Computed values

LiAgSO4 (I-4), Hg substituting for Ag, 1 in 5
functional: TASK
total spin moment m$_s$ of the cell: 0.996 μB
largest on-site spin moment: 0.511 μB

orthorhombic FeSi$_2$ (Cmce, orthorhombic), Ir$_{\mathrm{Si}}$ defect (site 2 of 2), site fraction 1/16
functional: r2SCAN+rVV10
remark: doubtful
total spin moment m$_s$ of the cell: 1 μB
largest on-site spin moment: 1.362 μB

cubic KTaO$_3$ (Pm$\bar{3}$m, cubic), Zr$_{\mathrm{Ta}}$ defect, site fraction 1/8
functional: r2SCAN
remark: doubtful
total spin moment m$_s$ of the cell: 0.333 μB
largest on-site spin moment: 0.032 μB

monoclinic Mg$_2$Cd$_2$STe$_3$ (C2, monoclinic), Bi$_{\mathrm{Te}}$ defect (site 2 of 2), site fraction 1/12
functional: PBEsol
total spin moment m$_s$ of the cell: 1 μB
largest on-site spin moment: 0.290 μB

monoclinic Cd$_5$Se$_3$Te$_2$ (Cm, monoclinic), As$_{\mathrm{Te}}$ defect (site 1 of 2), site fraction 1/6
functional: LDA
remark: doubtful
total spin moment m$_s$ of the cell: 0.006 μB
largest on-site spin moment: 0.001 μB

monoclinic La$_2$HfO$_5$ (C2/c, monoclinic), Cl$_{\mathrm{O}}$ defect (site 1 of 3), dopant: Cl, 10%
functional: PBEsol
total spin moment m$_s$ of the cell: 1 μB
largest on-site spin moment: 0.077 μB

tetragonal Zn$_2$PBr (I$\bar{4}$2d, tetragonal), neutral P$_{\mathrm{Br}}$ defect, 32 atoms per supercell
functional: r2SCAN
remark: doubtful: the moment doesn't fit the electron count, so bands are partly filled on this k-mesh
total spin moment m$_s$ of the cell: 0.667 μB
largest on-site spin moment: 0.131 μB

rhombohedral ZnMn$_3$O$_7$ (R$\bar{3}$, rhombohedral), Ag$_{\mathrm{Zn}}$ defect, site fraction 1/4
functional: vdW-DF-cx
remark: not the ground state
total spin moment m$_s$ of the cell: 35 μB
largest on-site spin moment: 2.697 μB

orthorhombic CuGaSiO4 (I212121), neutral Cu vacancy (V_Cu), 28-atom cell
functional: PBEsol
total spin moment m$_s$ of the cell: 1 μB
largest on-site spin moment: 0.282 μB

tetragonal Mn$_2$Pd$_3$ (I4/mmm, tetragonal), Pt$_{\mathrm{Pd}}$ defect (next to 5 Mn and 9 Pd), dopant: Pt, 16.7%
functional: r2SCAN
remark: not the ground state
total spin moment m$_s$ of the cell: 18.54 μB
largest on-site spin moment: 4.214 μB

monoclinic Na$_2$HSI (P2$_1$/m, monoclinic), neutral Va$_{\mathrm{I}}$ defect, 40 atoms per supercell
functional: LDA
remark: doubtful: the moment doesn't fit the electron count, so bands are partly filled on this k-mesh
total spin moment m$_s$ of the cell: 0.887 μB
largest on-site spin moment: 0.012 μB

ZnInF5 (C2/c), O substituting for F (site 1 of 3), 1 in 20
functional: r2SCAN
total spin moment m$_s$ of the cell: 1 μB
largest on-site spin moment: 0.846 μB

cubic CaAgRhH$_6$ (F$\bar{4}$3m, cubic), neutral Va$_{\mathrm{H}}$ defect, 72 atoms per supercell
functional: r2SCAN
total spin moment m$_s$ of the cell: 1 μB
largest on-site spin moment: 0.173 μB

Cd3AsCl2Br (Pm), S substituting for Cl (2-fold site), 1 in 8
functional: mBEEF
remark: doubtful
total spin moment m$_s$ of the cell: 0.333 μB
largest on-site spin moment: 0.041 μB

rhombohedral MgCd$_5$S$_6$ (R3, rhombohedral), Sb$_{\mathrm{S}}$ defect (site 4 of 4), dopant: Sb, 16.7%
functional: SOGGA
remark: doubtful
total spin moment m$_s$ of the cell: 0.401 μB
largest on-site spin moment: 0.094 μB

CaCo6Sb4 (P-6m2), Pb substituting for Sb (9-fold site), 1 in 12
functional: AM05
remark: doubtful
total spin moment m$_s$ of the cell: 0.001 μB
largest on-site spin moment: 0.002 μB